Formula, Case, Theory, Remark, "O 1s BE (vs. E_vac of the adsorbate-free surface, one-point calibration to experiment) [eV]", EB(O 1s) − EB(substrate O 1s) [eV], Initial-state contribution to the O 1s core-level shift relative to the substrate peak [eV], Final-state contribution to the O 1s core-level shift relative to the substrate peak [eV]
α-cristobalite SiO2(101) slab with single (Q3) silanols at a coverage of 4.9 nm⁻², "surface O atom (bonded to Si, and to Hf of the adsorbate; 0.3 Å below the adsorbate-free surface's top heavy atom) beside the adsorbed product of the step O-Hf(NEtMe)3* + AcOH → O-Hf(NEtMe)2(OAc)* + HNEtMe (earlier: Hf(NEtMe)4 binds at O-H and loses NEtMe as HNEtMe), coverage 0.61 per nm²", r²SCAN ΔSCF on r²SCAN+rVV10 geometries, "its lab check passed, but had no case like this; the product may have lower forms", 536.30, -1.67, -1.02, -0.65